DFT results

- Ta2NbCo3Ge2Si (Amm2): DFT-PBEsol average distance from Ta to its 15 nearest neighbors 2.873 Å